crystal & space group & system & method & result \\
\hline
SrCaRu₂O₆ & P4/mmm & - & MACE-MPA-0 (machine-learned potential) & lowest Γ-point phonon frequency excluding acoustic modes (imaginary reported as negative) -107.8 cm⁻¹ \\
Mg₂ZnO₃ & P-3m1 & - & PBEsol & lowest Γ-point phonon frequency excluding acoustic modes (imaginary reported as negative) 137.9 cm⁻¹; mean high-frequency relative permittivity 3.796; directionally averaged long-wavelength refractive index 1.948; birefringence (ne − no) -0.021 \\
WZ GaAs & - & uniaxial [0001] strain of +2.4% & GFN1-xTB (tight binding) & lowest Γ-point phonon frequency excluding acoustic modes (imaginary reported as negative) 49.55 cm⁻¹ \\
CdZnSi₂O₆ & R3 & - & SevenNet-l3i5 (machine-learned potential) & lowest Γ-point phonon frequency excluding acoustic modes (imaginary reported as negative) 97.25 cm⁻¹ \\
MgZn₃S₃Se & P3m1 & - & PET-OMat-S (machine-learned potential) & lowest Γ-point phonon frequency excluding acoustic modes (imaginary reported as negative) 44.34 cm⁻¹ \\
WMoS₂Se₂ & - & sheet, uniaxially strained by +3.2% along a shortest lattice vector & GFN1-xTB (tight binding) & lowest Γ-point phonon frequency excluding acoustic modes (imaginary reported as negative) 93.81 cm⁻¹ \\
NiGeAs & F-43m & - & LDA & lowest Γ-point phonon frequency excluding acoustic modes (imaginary reported as negative) 154.3 cm⁻¹ \\
ordered Ge₀.₅Si₀.₅S₂ & P-4m2 & - & PBE+D3(BJ) & lowest Γ-point phonon frequency excluding acoustic modes (imaginary reported as negative) 44.02 cm⁻¹; mean high-frequency relative permittivity 5.771; directionally averaged long-wavelength refractive index 2.402 \\
niccolite (NiAs) & - & - & AM05 & lowest Γ-point phonon frequency excluding acoustic modes (imaginary reported as negative) 123.5 cm⁻¹ \\
ReWMoO9 & P2/m & - & PET-OMat-S (machine-learned potential) & lowest Γ-point phonon frequency excluding acoustic modes (imaginary reported as negative) -117.8 cm⁻¹ \\
Ga4TeSeS2 & P3m1 & +2% uniaxial strain along [1-100] & PET-OMAD-S+D3(BJ) (machine-learned potential) & lowest Γ-point phonon frequency excluding acoustic modes (imaginary reported as negative) 28.40 cm⁻¹ \\
SnAl₂HfO₆ & P4/mmm & - & PBE & lowest Γ-point phonon frequency excluding acoustic modes (imaginary reported as negative) -221.4 cm⁻¹; mean high-frequency relative permittivity 6.788; directionally averaged long-wavelength refractive index 2.605; birefringence (ne − no) -0.177 \\
NaAuClBr & R3m & - & MACE-MPA-0 (machine-learned potential) & lowest Γ-point phonon frequency excluding acoustic modes (imaginary reported as negative) 24.70 cm⁻¹ \\
Ta₂MoHg & Fm-3m & - & LDA & lowest Γ-point phonon frequency excluding acoustic modes (imaginary reported as negative) 117.5 cm⁻¹ \\
IrPdGe & P4/nmm & - & PBE & lowest Γ-point phonon frequency excluding acoustic modes (imaginary reported as negative) 33.77 cm⁻¹ \\
marcasite-type OsP₂ & - & uniaxial [010] strain of +0.8% & PBE & lowest Γ-point phonon frequency excluding acoustic modes (imaginary reported as negative) 151.3 cm⁻¹ \\